DFT results

Within CHGNet 0.3.0 (machine-learned potential), GaAlSb₂ (Pm) is found to have an atomic volume of 29.8 Å^3/atom.
Within PBE+D3(BJ), In₄TeSeS₂ (P3m1) (under biaxial strain of +1% in the (0001) plane) is found to have a unit-cell parameter a of 4.079 Å, a lattice constant c of 16.52 Å, a density of 5.094 g/cc, a ⟨d_NN⟩ of 2.661 Å, a shortest S nearest-neighbour distance of 2.587 Å and a longest S bond length in the first coordination shell of 2.589 Å.